Relaxed structures from a DFT study of an adlayer of CH3CH(CH2)CH3 on Al/Ru-terminated RuAl(110)

They can include metastable forms and reference structures, such as a clean host or a free molecule. Learned potentials proposed many of the starting structures, and made any amorphous part.

A slab (Al32C12H27Ru32), relaxed in rev-vdW-DF2 with the first 32 atoms held:
103
Lattice="10.3674 0 0 -3.4558 9.7744 0 0 0 25" pbc="T T F"
Ru 0.864 1.222 6
Al 3.456 1.222 6
Ru 6.048 1.222 6
Al 8.639 1.222 6
Al 0 3.665 6
Ru 2.592 3.665 6
Al 5.184 3.665 6
Ru 7.776 3.665 6
Ru -0.864 6.109 6
Al 1.728 6.109 6
Ru 4.32 6.109 6
Al 6.912 6.109 6
Al -1.728 8.553 6
Ru 0.864 8.553 6
Al 3.456 8.553 6
Ru 6.048 8.553 6
Al 0 0 8.116
Ru 2.592 0 8.116
Al 5.184 0 8.116
Ru 7.776 0 8.116
Ru -0.864 2.444 8.116
Al 1.728 2.444 8.116
Ru 4.32 2.444 8.116
Al 6.912 2.444 8.116
Al -1.728 4.887 8.116
Ru 0.864 4.887 8.116
Al 3.456 4.887 8.116
Ru 6.048 4.887 8.116
Ru -2.592 7.331 8.116
Al 0 7.331 8.116
Ru 2.592 7.331 8.116
Al 5.184 7.331 8.116
Ru 0.849 1.224 10.202
Ru 6.044 1.225 10.201
Al 0.008 3.674 10.225
Ru 2.616 3.657 10.201
Ru 7.775 3.659 10.202
Ru -0.877 6.125 10.2
Al 1.719 6.093 10.215
Ru 4.318 6.109 10.203
Ru 6.061 8.543 10.19
Ru 0.872 8.552 10.206
Al 3.472 8.576 10.226
Al 3.438 1.208 10.252
Al 8.632 1.203 10.251
Al 5.186 3.692 10.252
Al 6.908 6.09 10.253
Al -1.699 8.568 10.255
Al 6.83 2.485 12.227
Al 5.149 7.379 12.216
Al -3.407 9.726 12.236
Al 1.795 9.733 12.236
Al 1.663 2.464 12.272
Al -1.686 4.835 12.266
Ru 0.878 4.903 12.312
Al 3.46 4.878 12.323
Al -0.004 7.332 12.324
Ru 2.594 7.311 12.282
Ru 4.256 2.449 12.37
Ru 9.49 2.387 12.379
Ru -2.568 7.279 12.37
Ru 2.655 0.029 12.51
Ru 7.788 0.05 12.549
Ru 6.045 4.963 12.533
C 4.05 0.838 14.006
C 8.118 1.631 14.082
C 6.39 6.527 14.067
H 4.381 1.959 14.186
H 9.089 2.27 14.242
H 6.286 4.282 14.221
H 7.374 7.138 14.234
H 4.503 9.156 14.248
H 1.973 0.125 14.289
H 4.933 0.25 14.329
H 5.578 7.186 14.432
H 7.297 2.271 14.464
H -0.017 0.168 14.827
C 8.177 0.366 14.92
C 2.897 0.487 14.933
C 6.397 5.267 14.91
H -1.786 5.101 14.992
H 2.086 2.52 15.055
H 4.256 5.413 15.324
H 0.224 8.255 15.307
C 9.535 0.092 15.559
H 6.128 0.676 15.639
C 2.383 1.695 15.72
C 7.709 5.027 15.66
C 5.191 5.177 15.852
C -0.244 9.083 15.86
C 7.092 0.304 16.002
H 6.116 8.863 16.013
H 7.721 4.033 16.134
H 1.523 1.428 16.35
H 5.097 4.164 16.274
H -1.164 8.701 16.33
H 9.713 0.834 16.355
H 3.188 2.06 16.38
H 3.496 9.049 16.366
H 7.819 5.785 16.453
H 5.319 5.884 16.69
H 0.439 9.405 16.663
H 7.395 0.931 16.857

A slab (Al32C12H27Ru32), relaxed in rev-vdW-DF2 with the first 32 atoms held:
103
Lattice="10.3674 0 0 -3.4558 9.7744 0 0 0 25" pbc="T T F"
Ru 0.864 1.222 6
Al 3.456 1.222 6
Ru 6.048 1.222 6
Al 8.639 1.222 6
Al 0 3.665 6
Ru 2.592 3.665 6
Al 5.184 3.665 6
Ru 7.776 3.665 6
Ru -0.864 6.109 6
Al 1.728 6.109 6
Ru 4.32 6.109 6
Al 6.912 6.109 6
Al -1.728 8.553 6
Ru 0.864 8.553 6
Al 3.456 8.553 6
Ru 6.048 8.553 6
Al 0 0 8.116
Ru 2.592 0 8.116
Al 5.184 0 8.116
Ru 7.776 0 8.116
Ru -0.864 2.444 8.116
Al 1.728 2.444 8.116
Ru 4.32 2.444 8.116
Al 6.912 2.444 8.116
Al -1.728 4.887 8.116
Ru 0.864 4.887 8.116
Al 3.456 4.887 8.116
Ru 6.048 4.887 8.116
Ru -2.592 7.331 8.116
Al 0 7.331 8.116
Ru 2.592 7.331 8.116
Al 5.184 7.331 8.116
Ru 0.849 1.224 10.202
Ru 6.043 1.226 10.201
Al 0.007 3.674 10.225
Ru 2.616 3.657 10.201
Ru 7.775 3.66 10.202
Ru -0.877 6.125 10.2
Al 1.718 6.093 10.215
Ru 4.317 6.11 10.203
Ru 6.06 8.543 10.19
Ru 0.871 8.552 10.205
Al 3.471 8.577 10.226
Al 3.438 1.208 10.252
Al 8.631 1.203 10.25
Al 5.185 3.693 10.253
Al 6.907 6.091 10.253
Al -1.7 8.568 10.255
Al 6.829 2.486 12.227
Al 5.147 7.381 12.217
Al -3.409 9.727 12.237
Al 1.794 9.734 12.236
Al 1.663 2.464 12.271
Al -1.688 4.835 12.267
Ru 0.877 4.903 12.312
Al 3.458 4.878 12.322
Al -0.006 7.333 12.323
Ru 2.593 7.311 12.282
Ru 4.256 2.449 12.371
Ru 9.491 2.387 12.379
Ru -2.569 7.279 12.37
Ru 2.653 0.029 12.51
Ru 7.785 0.052 12.549
Ru 6.044 4.964 12.534
C 4.047 0.836 14.007
C 8.118 1.637 14.079
C 6.385 6.531 14.066
H 4.378 1.957 14.187
H 9.093 2.27 14.242
H 6.277 4.286 14.223
H 7.37 7.14 14.234
H 1.968 0.124 14.287
H 4.93 0.247 14.33
H 4.482 9.164 14.252
H 5.574 7.192 14.428
H 7.301 2.284 14.458
H -0.033 0.141 14.835
C 8.164 0.375 14.922
C 2.893 0.485 14.932
C 6.387 5.272 14.911
H -1.796 5.101 15
H 2.086 2.52 15.054
H 4.246 5.427 15.318
H 0.217 8.252 15.307
C 9.517 0.088 15.567
H 6.12 0.725 15.637
C 2.378 1.692 15.719
C 7.697 5.03 15.665
C 5.179 5.186 15.849
C -0.25 9.08 15.859
C 7.074 0.328 16
H 6.08 8.864 16.033
H 7.705 4.037 16.142
H 1.515 1.427 16.344
H 5.079 4.172 16.269
H -1.171 8.7 16.328
H 9.705 0.837 16.353
H 3.181 2.055 16.383
H 3.454 9.074 16.358
H 7.806 5.79 16.457
H 5.306 5.891 16.688
H 0.432 9.402 16.663
H 7.388 0.943 16.86

A slab (Al32C12H27Ru32), relaxed in rev-vdW-DF2 with the first 32 atoms held:
103
Lattice="10.3674 0 0 -3.4558 9.7744 0 0 0 25" pbc="T T F"
Ru 0.864 1.222 6
Al 3.456 1.222 6
Ru 6.048 1.222 6
Al 8.639 1.222 6
Al 0 3.665 6
Ru 2.592 3.665 6
Al 5.184 3.665 6
Ru 7.776 3.665 6
Ru -0.864 6.109 6
Al 1.728 6.109 6
Ru 4.32 6.109 6
Al 6.912 6.109 6
Al -1.728 8.553 6
Ru 0.864 8.553 6
Al 3.456 8.553 6
Ru 6.048 8.553 6
Al 0 0 8.116
Ru 2.592 0 8.116
Al 5.184 0 8.116
Ru 7.776 0 8.116
Ru -0.864 2.444 8.116
Al 1.728 2.444 8.116
Ru 4.32 2.444 8.116
Al 6.912 2.444 8.116
Al -1.728 4.887 8.116
Ru 0.864 4.887 8.116
Al 3.456 4.887 8.116
Ru 6.048 4.887 8.116
Ru -2.592 7.331 8.116
Al 0 7.331 8.116
Ru 2.592 7.331 8.116
Al 5.184 7.331 8.116
Ru 0.859 1.225 10.205
Al 3.46 1.215 10.229
Ru 6.048 1.232 10.194
Al 8.641 1.205 10.23
Ru 2.597 3.664 10.197
Al 5.201 3.68 10.244
Ru 7.783 3.658 10.199
Ru -0.862 6.108 10.202
Al 1.704 6.099 10.247
Ru 4.309 6.114 10.204
Al 6.889 6.093 10.227
Ru 0.876 8.538 10.203
Ru 6.054 8.548 10.195
Al -1.718 8.56 10.226
Al 0.017 3.672 10.251
Al 3.464 8.558 10.255
Al 3.382 4.949 12.223
Al 8.58 4.905 12.218
Al 5.157 0.055 12.267
Al 1.805 2.432 12.26
Al 6.985 2.426 12.269
Al -0.014 7.32 12.306
Al 5.198 7.318 12.262
Ru 7.767 7.337 12.287
Ru -0.875 9.77 12.325
Al 6.893 9.763 12.339
Ru -0.792 2.421 12.368
Ru 4.387 2.482 12.364
Ru 2.564 7.382 12.398
Ru 4.289 9.747 12.409
Ru 0.79 4.87 12.544
Ru 5.99 4.889 12.53
C -0.564 3.94 14.053
C 4.632 4.058 14.075
C 2.917 8.908 14.062
H -0.821 2.803 14.219
H 6.7 5.011 14.187
H 4.438 2.925 14.254
H 1.489 4.842 14.253
H 2.88 7.785 14.325
H 4.017 9.168 14.28
H -1.456 4.479 14.426
H 3.721 4.573 14.438
H 0.059 9.443 14.461
H 5.576 0.943 14.916
H 1.581 2.36 14.906
C 0.619 4.335 14.916
C 5.811 4.552 14.889
H 6.896 2.652 15.035
H 4.85 6.482 15.237
C 2.126 9.646 15.18
H -0.345 6.216 15.442
C 0.679 9.207 15.36
H 0.605 8.124 15.529
C 1.319 3.166 15.61
C 6.547 3.471 15.682
C 5.448 5.741 15.787
C 0.251 5.428 15.924
H 2.242 3.498 16.112
H 7.423 3.893 16.2
H 6.353 6.244 16.159
H 0.217 9.733 16.211
H 7.378 0.096 16.411
H 0.646 2.742 16.374
H 5.872 3.05 16.446
H 1.151 5.887 16.361
C 2.89 9.497 16.506
H -0.341 4.99 16.745
H 4.867 5.387 16.656
H 2.939 8.438 16.811
H 5.849 0.285 17.312

A slab (Al32C16H36Ru32), relaxed in rev-vdW-DF2 with the first 32 atoms held:
116
Lattice="10.3674 0 0 -3.4558 9.7744 0 0 0 25" pbc="T T F"
Ru 0.864 1.222 6
Al 3.456 1.222 6
Ru 6.048 1.222 6
Al 8.639 1.222 6
Al 0 3.665 6
Ru 2.592 3.665 6
Al 5.184 3.665 6
Ru 7.776 3.665 6
Ru -0.864 6.109 6
Al 1.728 6.109 6
Ru 4.32 6.109 6
Al 6.912 6.109 6
Al -1.728 8.553 6
Ru 0.864 8.553 6
Al 3.456 8.553 6
Ru 6.048 8.553 6
Al 0 0 8.116
Ru 2.592 0 8.116
Al 5.184 0 8.116
Ru 7.776 0 8.116
Ru -0.864 2.444 8.116
Al 1.728 2.444 8.116
Ru 4.32 2.444 8.116
Al 6.912 2.444 8.116
Al -1.728 4.887 8.116
Ru 0.864 4.887 8.116
Al 3.456 4.887 8.116
Ru 6.048 4.887 8.116
Ru -2.592 7.331 8.116
Al 0 7.331 8.116
Ru 2.592 7.331 8.116
Al 5.184 7.331 8.116
Ru 0.846 1.224 10.205
Al 3.434 1.207 10.25
Ru 6.042 1.225 10.194
Al 8.626 1.197 10.246
Al 0.004 3.667 10.221
Ru 2.61 3.665 10.207
Al 5.184 3.692 10.249
Ru 7.775 3.656 10.201
Ru -0.868 6.121 10.202
Al 1.729 6.106 10.246
Ru 4.317 6.109 10.209
Ru 0.876 8.55 10.211
Ru 6.057 8.544 10.185
Al -1.7 8.567 10.247
Al 3.47 8.574 10.239
Al 6.907 6.086 10.252
Al 6.824 2.48 12.222
Al -1.679 4.836 12.242
Al 5.155 7.384 12.218
Al -3.418 9.718 12.238
Al 1.787 9.748 12.237
Al 1.664 2.485 12.26
Al 3.469 4.875 12.315
Ru 2.609 7.339 12.323
Al -0.013 7.351 12.311
Ru 4.259 2.441 12.365
Ru 9.497 2.379 12.351
Ru 0.881 4.936 12.418
Ru 7.787 7.277 12.362
Ru 2.646 0.035 12.505
Ru 7.784 0.07 12.549
Ru 6.05 4.965 12.546
C 3.987 0.834 14.035
C 8.144 1.662 14.063
C 6.455 6.463 14.103
H 1.866 0.249 14.24
H 4.35 1.95 14.186
H 9.138 2.26 14.224
H 6.376 4.234 14.219
H 3.117 6.983 14.217
H 7.43 7.109 14.225
H 4.355 9.244 14.34
H 4.838 0.229 14.405
H 7.346 2.348 14.414
H 5.645 7.096 14.515
C 0.805 5.212 14.577
H -1.633 4.961 14.75
H 0.058 5.984 14.83
H 10.267 0.034 14.872
C 2.777 0.576 14.92
H 2.115 2.657 14.925
H 0.377 4.245 14.894
C 6.571 5.192 14.923
C 8.121 0.435 14.966
H 2.813 4.758 15.159
C 2.59 6.896 15.216
H 1.803 7.659 15.283
C 2.036 5.496 15.432
H -0.191 8.274 15.374
C 7.952 4.949 15.517
C 9.456 0.078 15.612
C 2.296 1.837 15.637
H 4.509 5.237 15.608
H 6.092 0.908 15.658
H 3.378 7.155 15.944
C -0.499 9.188 15.899
H 8.001 3.978 16.035
C 5.507 5.051 16.007
C 7.051 0.559 16.059
H 5.947 8.873 16.115
H 1.372 1.657 16.202
H 3.075 2.169 16.346
H 8.183 5.741 16.251
H 9.71 0.838 16.369
H 5.521 4.036 16.436
H -1.446 8.972 16.419
H 3.431 9.378 16.578
H 0.257 9.44 16.662
H 7.391 1.297 16.806
H 5.708 5.766 16.823
C 1.709 5.309 16.924
H 1.306 4.303 17.116
H 0.95 6.041 17.246
H 2.603 5.447 17.556

A slab (Al32C16H36Ru32), relaxed in rev-vdW-DF2 with the first 32 atoms held:
116
Lattice="10.3674 0 0 -3.4558 9.7744 0 0 0 25" pbc="T T F"
Ru 0.864 1.222 6
Al 3.456 1.222 6
Ru 6.048 1.222 6
Al 8.639 1.222 6
Al 0 3.665 6
Ru 2.592 3.665 6
Al 5.184 3.665 6
Ru 7.776 3.665 6
Ru -0.864 6.109 6
Al 1.728 6.109 6
Ru 4.32 6.109 6
Al 6.912 6.109 6
Al -1.728 8.553 6
Ru 0.864 8.553 6
Al 3.456 8.553 6
Ru 6.048 8.553 6
Al 0 0 8.116
Ru 2.592 0 8.116
Al 5.184 0 8.116
Ru 7.776 0 8.116
Ru -0.864 2.444 8.116
Al 1.728 2.444 8.116
Ru 4.32 2.444 8.116
Al 6.912 2.444 8.116
Al -1.728 4.887 8.116
Ru 0.864 4.887 8.116
Al 3.456 4.887 8.116
Ru 6.048 4.887 8.116
Ru -2.592 7.331 8.116
Al 0 7.331 8.116
Ru 2.592 7.331 8.116
Al 5.184 7.331 8.116
Ru 0.846 1.224 10.205
Ru 6.042 1.225 10.194
Al 8.626 1.197 10.246
Al 0.004 3.667 10.22
Ru 2.61 3.665 10.207
Al 5.183 3.692 10.25
Ru 7.775 3.656 10.201
Ru -0.868 6.121 10.202
Al 1.728 6.105 10.247
Ru 4.317 6.109 10.209
Ru 0.876 8.549 10.211
Ru 6.057 8.544 10.185
Al -1.7 8.567 10.248
Al 3.47 8.574 10.24
Al 3.434 1.206 10.25
Al 6.906 6.086 10.252
Al 6.824 2.48 12.222
Al -1.68 4.837 12.241
Al 5.155 7.385 12.218
Al -3.417 9.719 12.238
Al 1.786 9.748 12.238
Al 1.665 2.484 12.259
Al 3.468 4.875 12.314
Al -0.013 7.349 12.312
Ru 2.61 7.34 12.325
Ru 4.259 2.441 12.366
Ru 9.498 2.381 12.351
Ru 0.879 4.934 12.417
Ru 7.786 7.277 12.362
Ru 2.647 0.034 12.506
Ru 7.784 0.072 12.55
Ru 6.049 4.966 12.547
C 3.986 0.832 14.037
C 8.144 1.665 14.063
C 6.455 6.465 14.102
H 1.865 0.246 14.242
H 4.347 1.949 14.187
H 9.139 2.261 14.224
H 6.37 4.236 14.221
H 3.122 6.969 14.213
H 7.431 7.109 14.225
H 4.355 9.246 14.34
H 4.838 0.228 14.407
H 7.347 2.352 14.414
H 5.646 7.099 14.513
C 0.802 5.209 14.577
H -1.637 4.958 14.753
H 0.053 5.98 14.83
H 10.267 0.041 14.872
C 2.776 0.573 14.923
H 2.113 2.654 14.929
H 0.375 4.241 14.894
C 6.568 5.194 14.924
C 8.12 0.438 14.966
H 2.807 4.754 15.165
C 2.587 6.894 15.209
H 1.799 7.656 15.264
C 2.031 5.495 15.433
H -0.196 8.27 15.375
C 7.947 4.948 15.519
C 9.456 0.082 15.612
C 2.295 1.834 15.64
H 4.505 5.247 15.607
H 6.092 0.914 15.657
H 3.369 7.159 15.941
C -0.499 9.185 15.901
H 7.993 3.976 16.037
C 5.502 5.058 16.007
C 7.05 0.561 16.059
H 5.949 8.876 16.114
H 1.371 1.654 16.205
H 3.074 2.166 16.349
H 8.18 5.738 16.253
H 9.708 0.841 16.372
H 5.511 4.044 16.438
H -1.444 8.972 16.425
H 3.427 9.379 16.575
H 0.261 9.435 16.661
H 7.391 1.296 16.808
H 5.704 5.774 16.822
C 1.702 5.315 16.925
H 1.295 4.311 17.121
H 0.943 6.051 17.243
H 2.595 5.454 17.558

A slab (Al32C16H36Ru32), relaxed in rev-vdW-DF2 with the first 32 atoms held:
116
Lattice="10.3674 0 0 -3.4558 9.7744 0 0 0 25" pbc="T T F"
Ru 0.864 1.222 6
Al 3.456 1.222 6
Ru 6.048 1.222 6
Al 8.639 1.222 6
Al 0 3.665 6
Ru 2.592 3.665 6
Al 5.184 3.665 6
Ru 7.776 3.665 6
Ru -0.864 6.109 6
Al 1.728 6.109 6
Ru 4.32 6.109 6
Al 6.912 6.109 6
Al -1.728 8.553 6
Ru 0.864 8.553 6
Al 3.456 8.553 6
Ru 6.048 8.553 6
Al 0 0 8.116
Ru 2.592 0 8.116
Al 5.184 0 8.116
Ru 7.776 0 8.116
Ru -0.864 2.444 8.116
Al 1.728 2.444 8.116
Ru 4.32 2.444 8.116
Al 6.912 2.444 8.116
Al -1.728 4.887 8.116
Ru 0.864 4.887 8.116
Al 3.456 4.887 8.116
Ru 6.048 4.887 8.116
Ru -2.592 7.331 8.116
Al 0 7.331 8.116
Ru 2.592 7.331 8.116
Al 5.184 7.331 8.116
Ru 0.844 1.224 10.204
Al 3.431 1.206 10.25
Ru 6.04 1.226 10.189
Al 8.625 1.197 10.247
Al 0.003 3.67 10.22
Ru 2.611 3.666 10.204
Al 5.185 3.696 10.247
Ru 7.777 3.658 10.203
Ru -0.872 6.122 10.206
Al 1.724 6.107 10.242
Ru 4.312 6.115 10.211
Ru 6.054 8.544 10.19
Ru 0.869 8.551 10.209
Al 3.466 8.576 10.239
Al 6.905 6.089 10.252
Al -1.705 8.567 10.252
Al 1.672 2.476 12.247
Al 6.832 2.478 12.219
Al 5.15 7.384 12.227
Al -3.413 9.713 12.24
Al 1.788 9.746 12.232
Al -1.666 4.834 12.254
Al 3.478 4.873 12.311
Al -0.016 7.345 12.313
Ru 2.607 7.334 12.317
Ru 4.269 2.43 12.358
Ru 9.504 2.377 12.351
Ru 0.901 4.926 12.414
Ru 7.793 7.273 12.367
Ru 2.655 0.034 12.519
Ru 6.055 4.959 12.527
Ru 7.785 0.07 12.551
C 3.982 0.844 14.055
C 8.154 1.672 14.06
C 6.394 6.479 14.083
H 4.365 1.955 14.184
H 9.146 2.277 14.222
H 6.425 4.236 14.178
H 7.361 7.127 14.225
H 1.87 0.244 14.257
H 2.12 7.665 14.252
H 4.819 0.231 14.438
H 7.353 2.356 14.409
H 4.337 9.264 14.361
H 5.574 7.108 14.484
C 1.182 4.947 14.573
H 2.122 2.701 14.765
H 2.183 4.556 14.822
H 10.278 0.04 14.851
C 2.757 0.637 14.935
H 0.458 4.174 14.885
H -1.684 5.161 14.901
C 6.496 5.204 14.896
C 8.134 0.451 14.973
H 0.031 6.666 15.136
C 2.114 7.191 15.279
H 4.369 5.082 15.36
C 0.982 6.186 15.436
C 2.253 1.938 15.539
H 3.093 6.723 15.455
C 9.475 0.08 15.599
C 7.842 5.028 15.598
H -0.22 8.394 15.593
H 6.108 0.893 15.702
C 5.336 4.991 15.871
H 2.012 8.042 15.969
C -0.541 9.348 16.016
C 7.094 0.605 16.09
H 1.295 1.812 16.06
H 7.929 4.031 16.058
H 5.965 8.87 16.091
H 2.994 2.316 16.266
H 5.386 3.985 16.319
H 9.742 0.828 16.363
H 7.938 5.783 16.396
H -1.499 9.184 16.535
H 5.386 5.73 16.69
H 3.533 9.452 16.671
H 7.43 1.399 16.779
H 0.196 9.677 16.769
C 0.868 5.797 16.92
H 0.058 5.067 17.076
H 1.807 5.333 17.267
H 0.669 6.675 17.558

A slab (Al32C16H36Ru32), relaxed in rev-vdW-DF2 with the first 32 atoms held:
116
Lattice="10.3674 0 0 -3.4558 9.7744 0 0 0 25" pbc="T T F"
Ru 0.864 1.222 6
Al 3.456 1.222 6
Ru 6.048 1.222 6
Al 8.639 1.222 6
Al 0 3.665 6
Ru 2.592 3.665 6
Al 5.184 3.665 6
Ru 7.776 3.665 6
Ru -0.864 6.109 6
Al 1.728 6.109 6
Ru 4.32 6.109 6
Al 6.912 6.109 6
Al -1.728 8.553 6
Ru 0.864 8.553 6
Al 3.456 8.553 6
Ru 6.048 8.553 6
Al 0 0 8.116
Ru 2.592 0 8.116
Al 5.184 0 8.116
Ru 7.776 0 8.116
Ru -0.864 2.444 8.116
Al 1.728 2.444 8.116
Ru 4.32 2.444 8.116
Al 6.912 2.444 8.116
Al -1.728 4.887 8.116
Ru 0.864 4.887 8.116
Al 3.456 4.887 8.116
Ru 6.048 4.887 8.116
Ru -2.592 7.331 8.116
Al 0 7.331 8.116
Ru 2.592 7.331 8.116
Al 5.184 7.331 8.116
Ru 0.851 1.225 10.214
Ru 6.037 1.229 10.192
Al 8.627 1.209 10.199
Al 0.011 3.681 10.209
Ru 2.614 3.656 10.211
Ru 7.779 3.656 10.212
Ru -0.878 6.129 10.204
Al 1.714 6.085 10.22
Ru 4.308 6.11 10.221
Al 6.896 6.084 10.25
Ru 0.877 8.542 10.223
Ru 6.06 8.547 10.188
Al 3.47 8.57 10.229
Al 3.439 1.201 10.252
Al 5.197 3.692 10.262
Al -1.703 8.577 10.254
Al 5.118 7.389 12.241
Ru 9.479 2.417 12.268
Al 1.683 2.481 12.271
Al 6.864 2.465 12.28
Al 3.486 4.841 12.328
Al -1.685 4.863 12.251
Al -0.053 7.347 12.315
Ru 2.564 7.294 12.286
Al -3.424 9.746 12.284
Al 1.808 9.732 12.251
Ru 7.826 0.056 12.44
Ru 4.284 2.418 12.368
Ru 7.756 7.297 12.352
Ru 2.664 0.032 12.524
Ru 0.883 4.932 12.455
Ru 6.063 4.975 12.536
C 4.022 0.82 14.07
C 6.348 6.526 14.068
H 1.881 0.172 14.21
H 4.326 1.946 14.215
H 7.279 7.245 14.177
H 6.589 4.326 14.26
H 2.983 6.99 14.293
H 9.342 2.393 14.417
H 4.891 0.256 14.467
H 5.519 7.132 14.483
C 0.789 5.218 14.599
C 4.399 9.701 14.6
H 0.102 6.044 14.845
H 6.923 0.42 14.949
C 2.796 0.509 14.908
H 0.278 4.285 14.892
C 6.576 5.301 14.94
H -1.63 5.419 14.853
H 4.268 8.64 14.853
H 2.019 2.554 14.961
H 9.965 0.095 15.065
H 2.779 4.665 15.166
C 2.602 6.804 15.338
H -0.11 8.216 15.327
C 9.03 2.001 15.422
C 9 0.482 15.454
H 4.504 4.985 15.52
C 2.021 5.408 15.474
C 2.244 1.725 15.649
H 8.019 2.394 15.619
C 7.946 5.33 15.604
H 1.851 7.574 15.564
C -0.481 9.101 15.861
C 5.494 5.027 15.977
H 3.463 6.972 16.002
H 1.327 1.467 16.196
H -0.644 2.439 16.156
H 8.134 4.431 16.205
H 8.006 6.209 16.268
H -1.443 8.835 16.327
H 2.994 2.078 16.378
H 5.682 4.06 16.473
H 0.228 9.362 16.665
H 5.504 5.811 16.754
C 5.406 9.769 16.906
C 1.677 5.147 16.951
H 5.408 8.669 16.954
H 1.262 4.137 17.09
H 7.911 0.346 17.343
H 0.923 5.871 17.303
H 9.683 0.366 17.542
H 2.567 5.245 17.595

A slab (Al32C20H45Ru32), relaxed in rev-vdW-DF2 with the first 32 atoms held:
129
Lattice="10.3674 0 0 -3.4558 9.7744 0 0 0 25" pbc="T T F"
Ru 0.864 1.222 6
Al 3.456 1.222 6
Ru 6.048 1.222 6
Al 8.639 1.222 6
Al 0 3.665 6
Ru 2.592 3.665 6
Al 5.184 3.665 6
Ru 7.776 3.665 6
Ru -0.864 6.109 6
Al 1.728 6.109 6
Ru 4.32 6.109 6
Al 6.912 6.109 6
Al -1.728 8.553 6
Ru 0.864 8.553 6
Al 3.456 8.553 6
Ru 6.048 8.553 6
Al 0 0 8.116
Ru 2.592 0 8.116
Al 5.184 0 8.116
Ru 7.776 0 8.116
Ru -0.864 2.444 8.116
Al 1.728 2.444 8.116
Ru 4.32 2.444 8.116
Al 6.912 2.444 8.116
Al -1.728 4.887 8.116
Ru 0.864 4.887 8.116
Al 3.456 4.887 8.116
Ru 6.048 4.887 8.116
Ru -2.592 7.331 8.116
Al 0 7.331 8.116
Ru 2.592 7.331 8.116
Al 5.184 7.331 8.116
Ru 0.857 1.2 10.214
Al 3.44 1.213 10.248
Ru 6.034 1.242 10.206
Al 0.022 3.654 10.183
Ru 2.599 3.664 10.203
Al 5.198 3.704 10.228
Ru 7.784 3.656 10.205
Ru -0.857 6.097 10.223
Ru 4.304 6.13 10.178
Al 6.902 6.085 10.238
Al -1.716 8.534 10.238
Ru 0.874 8.542 10.21
Al 3.47 8.601 10.24
Ru 6.061 8.554 10.202
Al 8.634 1.207 10.255
Al 1.711 6.095 10.273
Al 6.874 2.476 12.24
Al -1.658 4.793 12.245
Al 5.189 7.335 12.204
Al 5.112 0.101 12.28
Al 1.723 2.405 12.272
Ru 4.305 2.536 12.3
Al 3.438 5.003 12.259
Al 0.021 7.301 12.317
Ru 7.74 7.277 12.342
Ru 2.626 7.469 12.333
Al 6.915 9.688 12.306
Ru 9.502 2.359 12.404
Ru 0.902 4.788 12.467
Ru 6.096 4.892 12.509
Ru -0.887 9.737 12.455
Ru 7.709 0.017 12.631
C 7.508 5.628 14.033
H 3.005 7.483 14.144
C 8.582 1.776 14.245
H 7.831 6.733 14.177
H 7.86 0.862 14.271
H 3.453 2.996 14.277
H 5.414 4.922 14.258
C 3.311 8.62 14.268
H 8.379 5.046 14.407
H 7.858 2.562 14.519
C 2.567 0.183 14.623
C 1.298 4.96 14.602
H 1.955 1.093 14.731
H 5.555 1.438 14.838
H 1.834 5.902 14.791
H -0.509 7.181 14.806
H 5.768 7.438 14.769
H 4.273 8.449 14.76
H 3.572 0.514 14.9
H 0.249 5.14 14.904
C 6.298 5.366 14.916
H 1.319 8.845 14.992
H 0.188 1.501 15.096
C 3.317 3.514 15.265
H 3.932 4.422 15.258
H 1.263 2.977 15.438
H -2.483 8.789 15.424
C 2.322 9.094 15.366
C 9.52 1.548 15.467
C 1.871 3.887 15.529
C 5.744 6.639 15.523
H 5.898 9.161 15.553
C 5.765 0.805 15.719
H 6.723 3.345 15.651
C -1.427 8.973 15.675
C -0.746 7.608 15.793
H 4.715 6.507 15.887
H 3.708 2.829 16.031
H -0.877 3.68 15.992
C 6.511 4.347 16.031
C 9.254 0.248 16.218
H 6.711 1.144 16.157
H -1.399 6.89 16.32
H 6.375 6.951 16.372
H 0.188 7.66 16.364
H 4.979 0.998 16.466
C 9.396 2.694 16.469
H 2.439 7.194 16.451
C 2.56 8.27 16.643
H 8.248 0.24 16.652
H 5.618 4.283 16.669
H 7.352 4.675 16.661
H 9.964 0.124 17.045
H 8.42 2.646 16.976
C 1.806 4.379 16.992
H 3.574 8.43 17.038
H 1.628 0.871 17.056
C -1.357 9.651 17.058
H -0.199 2.61 17.247
H 0.822 4.802 17.24
H 2.559 5.165 17.163
H 3.151 0.012 17.358
H 1.849 8.551 17.436
H 2.02 3.559 17.698
H -1.843 9.038 17.837
